Crystal  Case  Method  Remark  Isotropic ²⁹Si hyperfine coupling a [MHz]  Axial ²⁹Si hyperfine coupling b (A∥ = a + 2b) [MHz]
Si  Ta$_\text{Si}$, charge 0, spin 1/2, about D2d symmetry, nucleus: Si with 4 Si at 2.36 Å, 8.04 Å from the atom with the most spin, mean of 8 alike  DD-PBE0 on HSE06 geometries  the isotropic part lacks core polarization  -1.71  -0.08